Crystal & Space group & Theory & Cell volume per atom [A^3/atom] \\
\hline
KHTeO$_3$ & P$\bar{1}$ & DFT-r2SCAN & 16.4 \\